formula	case	theory	remark	initial-state O 1s binding-energy shift (relative to its element's mean in the defect-free film) [eV]	initial-state O 1s binding-energy shift (relative to the same atom without the defect) [eV]
amorphous InGaZnO4 quenched at 270 K/ps	O atom (bonded to 4 In; 3.25 Å from the defect) at an O vacancy holding two H (charge +2; as one H on metal and a hydroxyl; the missing O was bonded to 2 In and 2 Zn; nearest metals Zn at 1.7 Å, Zn at 1.9 Å, In at 2.9 Å, In at 3.4 Å and Ga at 3.5 Å)	r²SCAN	not checked against measurements; a learned potential made the glass; includes a lasting rearrangement of the glass; without the cell's charged background, about 0.2 eV higher per unit of positive charge; with the core hole its sign may differ	-0.46	0.13